compound & system & functional & remark & result \\
\hline
amorphous HfO2 surface bearing 6.7 OH groups per nm² & reaction [C6H6N]* + GaMe3 → Me* + [C6H6N]GaMe2 (GaMe3 = trimethylgallium) at a full inhibitor layer of aniline (bound by aniline + OH* → C6H6N* + H2O; 4.2 per nm²), surface cell area 1.19 nm², p = 10 Pa & transition-state theory on r2SCAN+rVV10 & not checked against measurements; from a constrained structure, not a true saddle; one patch of a glass that a learned potential made; with estimated vibrations & log10 of the site-normalised net rate (s⁻¹) at 150 °C, parallel reactions not considered -18.5; log10 of the site-normalised net rate (s⁻¹) at 250 °C, parallel reactions not considered -15.7; log10 of the site-normalised net rate (s⁻¹) at 350 °C, parallel reactions not considered -13.8 \\
Ru(0001) (clean surface) & reaction [C2H3O2]* + HfCp2Me2 → Me* + [C2H3O2]Hf(C5H5)2Me* (HfCp2Me2 = bis(cyclopentadienyl)dimethylhafnium) at a full inhibitor layer of acetic acid (bound by AcOH → C2H3O2* + ½ H2; 7.6 per nm²), surface cell area 1.57 nm², p = 10 Pa & transition-state theory on optB88-vdW//r2SCAN+rVV10 & not checked against measurements; from a constrained structure, not a true saddle; the final products' energy is unknown; with estimated vibrations & log10 of the site-normalised net rate (s⁻¹) at 150 °C, parallel reactions not considered -53.0; log10 of the site-normalised net rate (s⁻¹) at 250 °C, parallel reactions not considered -43.6; log10 of the site-normalised net rate (s⁻¹) at 350 °C, parallel reactions not considered -37.1 \\
amorphous SiO2 with 4.1 OH per nm² & reaction O-[C10H23Si]* + MoO2Cl2 → O-MoOCl2(O[C10H23Si])* at a full inhibitor layer of (dimethylamino)dimethyl(octyl)silane (bound by SiMe2(nOct)(NMe2) + H* → SiC10H23* + C2H7N; 2.8 per nm²), 1.45 nm² cell, gas at 10 Pa & transition-state theory on r2SCAN+rVV10 & not checked against measurements; an unconfirmed saddle; one patch of a glass that a learned potential made; the product can fall back, so it assumes a further step that takes 1 s; the slab has a lower form; with estimated vibrations & log10 of the site-normalised net rate (s⁻¹) at 250 °C, parallel reactions not considered -14.7; log10 of the site-normalised net rate (s⁻¹) at 400 °C, parallel reactions not considered -12.5; log10 of the site-normalised net rate (s⁻¹) at 550 °C, parallel reactions not considered -12.6 \\
Cu(110) (clean surface) & reaction [C4H9S]* + HfCl4 → Cl* + [C4H9S]HfCl3 at a full inhibitor layer of butanethiol (bound by BuSH → C4H9S* + ½ H2; 5.6 per nm²), less one molecule per cell,, surface cell area 1.08 nm², p = 10 Pa & transition-state theory on rev-vdW-DF2//r2SCAN+rVV10 & not checked against measurements; from a constrained structure, not a true saddle; the products lie above the transition state; the separated products may be too high; the top may be a constrained point on the way into the layer; with estimated vibrations & log10 of the site-normalised net rate (s⁻¹) at 150 °C, parallel reactions not considered -4.9; log10 of the site-normalised net rate (s⁻¹) at 250 °C, parallel reactions not considered -3.9; log10 of the site-normalised net rate (s⁻¹) at 350 °C, parallel reactions not considered -3.3 \\
bare TiN(100) surface & reaction [C6H5S]* + MoCl5 → Cl* + [C6H5S]MoCl4* at a full inhibitor layer of benzenethiol (bound by PhSH → C6H5S* + ½ H2; 2.8 per nm²), surface cell area 1.78 nm², p = 10 Pa & transition-state theory on optB88-vdW//r2SCAN+rVV10 & not checked against measurements; from a constrained structure, not a true saddle; in the adsorbed product the ligand only bridges to the surface; no saddle was found; the product can fall back, so it assumes a further step that takes 1 s; with estimated vibrations & log10 of the site-normalised net rate (s⁻¹) at 250 °C, parallel reactions not considered -1.6; log10 of the site-normalised net rate (s⁻¹) at 400 °C, parallel reactions not considered -1.1; log10 of the site-normalised net rate (s⁻¹) at 550 °C, parallel reactions not considered -0.8 \\
W(110) (clean surface) & reaction HfCl4 → HfCl3* + Cl* at a full inhibitor layer of pinacolborane (bound by HBpin → BC6H12O2* + ½ H2; 2.7 per nm²), less one molecule per cell,, surface cell area 1.48 nm², p = 10 Pa & transition-state theory on r2SCAN+rVV10 & not checked against measurements; the inhibitors move aside, over an unknown barrier; the product can fall back, so it assumes a further step that takes 1 s; with estimated vibrations & log10 of the site-normalised net rate (s⁻¹) at 150 °C, parallel reactions not considered -2.2; log10 of the site-normalised net rate (s⁻¹) at 250 °C, parallel reactions not considered -1.7; log10 of the site-normalised net rate (s⁻¹) at 350 °C, parallel reactions not considered -1.4 \\